Computed values

compound & symmetry & system & theory & remark & result \\
\hline
CaNbVO6 & Cm & - & DFT (PBEsol) & doubtful: the cell and its end members may not have kept one structure & ΔE_mix vs. C2/m CaV2O6 and C2/m CaNb2O6 15.54 meV per atom \\
Si4C3Sn & R3m & neutral Sn vacancy, 32-atom cell, from the pure elements & PET-MAD-S 1.6 (machine-learned potential) & - & energy of formation 4.25 eV \\
tetragonal Co2AgCu & I4/mmm, tetragonal & - & HISS & - & N(E) within ~0.2 eV of EF 0.266 states/eV per atom; spin polarization P close to the Fermi level -22.07 % \\
monoclinic PNO & Cc, monoclinic & As replacing N (AsN), with 6.25% arsenic & DD-r²SCANH & - & calculated max. energy gap near EF 6.266 eV; calculated energy gap between occupied and unoccupied states 6.266 eV \\
monoclinic Mg2Cd3HgS6 & Cm, monoclinic & As replacing S (AsS) (next to 3 Cd and 1 Mg), substituted fraction x = 1/18 & BEEF-vdW & - & calculated max. energy gap near EF 0.839 eV; calculated energy gap between occupied and unoccupied states 0.000 eV \\
trigonal Ni6Cu3Sn2Sb & P-3m1, trigonal & (10-10)-oriented surface, film thickness 3.6 Å & r2SCAN meta-GGA & - & N(E) within ~0.2 eV of EF 0.622 states/eV per atom \\
rocksalt ZrC & Fm-3m, cubic & Ga replacing Zr (GaZr), substituted fraction x = 1/16 & DFT (PBEsol) & - & ΔE_sub 5.83 eV \\
tetragonal MgMnCu2S4 & I-42m, tetragonal & (100)-oriented surface, film thickness 8.0 Å & DFT (PBEsol) & - & conduction band minimum below the vacuum level 4.55 eV \\
triclinic Co3RhAs4P4 & P1, triclinic & - & r²SCAN0 & doubtful: it includes the strain energy of another functional's geometry & ΔE_mix vs. P21/c RhAsP and P21/c CoAsP 16.52 meV per atom \\
tetragonal MgZrN2 & I41/amd, tetragonal & - & HSE06 hybrid DFT & - & heat of formation -1.49 eV per atom \\
tetragonal HfTi2Al4 & I4/mmm, tetragonal & (101)-oriented surface, film thickness 12.4 Å & HSE06 hybrid DFT & - & N(E) within ~0.2 eV of EF 0.559 states/eV per atom \\
rhombohedral Y8SbTe4Se3 & R-3m, rhombohedral & neutral Y vacancy (VY) (next to 3 Se and 3 Te), simulation box of 32 atoms & DFT (PBEsol) & - & N(E) within ~0.4 eV of EF 0.437 states/eV per atom \\
tetragonal V5RuGa2 & P-4m2, tetragonal & Fe replacing vanadium (Fe_V) (site 1 of 2), substituted fraction x = 1/20 & DFT (PBEsol) & - & N(E) within ~0.4 eV of EF 0.901 states/eV per atom \\
NbRuRhPt & Pmmm & - & DFT-LDA & - & N(E) within ~0.4 eV of EF 0.635 states/eV per atom \\
Zr2O & - & (010) film, about 8 Å thick, with Sn for the outermost Zr & HISS & doubtful: this k-mesh is coarse for a metal & work function Φ 4.25 eV \\
rhombohedral LaCuO3 & - & - & optB88-vdW & - & N(E) within ~0.4 eV of EF 0.255 states/eV per atom \\